Computed values

[r²SCAN] B2 La1 Rh3 [P6/mmm], neutral vacancy on the Rh sublattice, 36-atom cell: near-Fermi-level density of states (DOS, window half-width ≈ 0.4 eV) = 0.438 states/eV per atom
[GGA-PBE] Cu1 S1 Se1 [Pmn2_1]: near-Fermi-level density of states (DOS, window half-width ≈ 0.4 eV) = 0.466 states/eV per atom, ΔE_mix vs. Pnnm CuS2 and Pnnm CuSe2 = 16.64 meV per atom
[r²SCAN] IrPdSi2 [Pmm2]: near-Fermi-level density of states (DOS, window half-width ≈ 0.4 eV) = 0.279 states/eV per atom
[GGA-PBE] Ag3 Cu3 In2 [Pmm2], Mg dopant on an In site (next to 4 Ag, 2 Cu and 6 In), 12.5% Mg: near-Fermi-level density of states (DOS, window half-width ≈ 0.4 eV) = 0.287 states/eV per atom
[GGA-PBEsol] Nb1 O4 V1 [I4_1md], neutral Nb-on-vanadium antisite, 36-atom cell: near-Fermi-level density of states (DOS, window half-width ≈ 0.4 eV) = 0.437 states/eV per atom, degree of spin polarisation around EF = 46.65 %, M_tot per cell = 11.29 μ_B, largest on-site spin moment = 1.366 μ_B
[GGA-PBE] C1b AuMnSn, neutral vacancy on the Mn sublattice, 24-atom cell: near-Fermi-level density of states (DOS, window half-width ≈ 0.4 eV) = 0.399 states/eV per atom, degree of spin polarisation around EF = 1.31 %, M_tot per cell = 27.37 μ_B, largest on-site spin moment = 3.974 μ_B
[LDA] Hf2 S1 Se2 Te1 [Pm], neutral vacancy on the Se sublattice (site 1 of 2), 24-atom cell: near-Fermi-level density of states (DOS, window half-width ≈ 0.4 eV) = 0.326 states/eV per atom
[r²SCAN+rVV10] Al3 Ba3 Ge2 Si1 [R32]: near-Fermi-level density of states (DOS, window half-width ≈ 0.4 eV) = 0.485 states/eV per atom
[r²SCAN] Co5 Ir5 Ru2 [P3m1]: near-Fermi-level density of states (DOS, window half-width ≈ 0.4 eV) = 0.971 states/eV per atom, degree of spin polarisation around EF = -5.72 %, largest on-site spin moment = 2.056 μ_B
[rSCAN] C15 NaPt2 [Fd-3m], neutral O interstitial, 24-atom cell: near-Fermi-level density of states (DOS, window half-width ≈ 0.4 eV) = 0.408 states/eV per atom
[GGA-PBEsol] TaWCN [Pmm2]: near-Fermi-level density of states (DOS, window half-width ≈ 0.4 eV) = 0.100 states/eV per atom
[r²SCAN] TaMoC2 [P-6m2], neutral Mo vacancy, 36-atom cell: near-Fermi-level density of states (DOS, window half-width ≈ 0.4 eV) = 0.423 states/eV per atom
[r²SCAN+D3(BJ)] As3 Ga1 In5 N3 [P31m]: near-Fermi-level density of states (DOS, window half-width ≈ 0.4 eV) = 0.172 states/eV per atom
[GGA-PBE] Ge1 Si4 Sn3 [R3m], neutral Sn-on-Si antisite (site 4 of 4), 32-atom cell: near-Fermi-level density of states (DOS, window half-width ≈ 0.4 eV) = 0.060 states/eV per atom
[vdW-DF2] Ag1 Au3 In1 [P3m1], neutral Au-on-Ag antisite, 30-atom cell (remark: doubtful): near-Fermi-level density of states (DOS, window half-width ≈ 0.4 eV) = 0.293 states/eV per atom
[GGA-PBE] As1 Fe2 Li2 P1 [P4mm] (remark: doubtful: the average over energy may be far from the value at the Fermi level itself, and can even change the other way): near-Fermi-level density of states (DOS, window half-width ≈ 0.4 eV) = 0.546 states/eV per atom
[GGA-PBEsol] C2 Hf2 N3 Ti3 [R3m]: near-Fermi-level density of states (DOS, window half-width ≈ 0.4 eV) = 0.305 states/eV per atom
[PBE+D3(BJ)] SnPtSSe3 [P3m1], Cl substituting for Se (site 1 of 3), 1 in 12 (remark: doubtful): near-Fermi-level density of states (DOS, window half-width ≈ 0.4 eV) = 0.223 states/eV per atom
[optB88-vdW] Se5 Ta2 Te3 W2 [P3m1], P dopant on a Se site (site 2 of 5), 1 in 15 (remark: doubtful): near-Fermi-level density of states (DOS, window half-width ≈ 0.4 eV) = 0.438 states/eV per atom
[r²SCAN] Ge3 La1 Rh1 [Fmm2], under +1.2% of biaxial strain in the (110) plane (on the ordered crystal's own axes): near-Fermi-level density of states (DOS, window half-width ≈ 0.4 eV) = 0.309 states/eV per atom
[GGA-PBEsol] Ge4 Mo2 Si4 Ta1 W1 [Imm2]: near-Fermi-level density of states (DOS, window half-width ≈ 0.4 eV) = 0.298 states/eV per atom
[RPBE] C15 HfNi2 [Fd-3m], Ir dopant on a Ni site, 1 in 16: near-Fermi-level density of states (DOS, window half-width ≈ 0.4 eV) = 0.777 states/eV per atom
[GGA-PBE] L12 tantalum trialuminide, Fe dopant on an Al site, 1 in 24: near-Fermi-level density of states (DOS, window half-width ≈ 0.4 eV) = 0.579 states/eV per atom, degree of spin polarisation around EF = -4.27 %, M_tot per cell = 0.803 μ_B, largest on-site spin moment = 1.125 μ_B
[rev-vdW-DF2] C3 Hf4 N1 [Cmmm]: near-Fermi-level density of states (DOS, window half-width ≈ 0.4 eV) = 0.178 states/eV per atom
[r²SCAN+rVV10] Hf1 S2 Sn1 Te2 [P3m1], Bi dopant on a Sn site, under -0.5% of biaxial strain in the (0001) plane, 1 in 4: near-Fermi-level density of states (DOS, window half-width ≈ 0.4 eV) = 0.239 states/eV per atom
[GGA-PBEsol] Al5 Cu4 Ir1 [P4/m]: near-Fermi-level density of states (DOS, window half-width ≈ 0.4 eV) = 0.233 states/eV per atom
[GGA-PBEsol] Cs1 Eu1 Si4 [Pmmm]: near-Fermi-level density of states (DOS, window half-width ≈ 0.4 eV) = 1.412 states/eV per atom, degree of spin polarisation around EF = 74.96 %, largest on-site spin moment = 6.627 μ_B
[GGA-PBE] C2 Si1 W1 [P3m1], under -0.5% of biaxial strain in the (0001) plane (on the ordered crystal's own axes): near-Fermi-level density of states (DOS, window half-width ≈ 0.4 eV) = 0.336 states/eV per atom
[LDA] C1 N3 Ti2 Zr2 [R-3m], H dopant on a N site (next to 3 Ti and 3 Zr), 1 in 12: near-Fermi-level density of states (DOS, window half-width ≈ 0.4 eV) = 0.331 states/eV per atom
[GGA-PBE] Li3Al2 [R-3m], under +1% of biaxial strain in the (0001) plane ({111} on the underlying cubic axes): near-Fermi-level density of states (DOS, window half-width ≈ 0.4 eV) = 0.194 states/eV per atom
[LDA] AlB2-type VB2 [P6/mmm], O substituting for B, 1 in 16: near-Fermi-level density of states (DOS, window half-width ≈ 0.4 eV) = 0.408 states/eV per atom
[PBEsol+SOC] Mo2 Zr1 [I4_1/amd], Sc dopant on a Zr site, under -0.8% of biaxial strain in the (001) plane, 25% Sc: near-Fermi-level density of states (DOS, window half-width ≈ 0.4 eV) = 0.698 states/eV per atom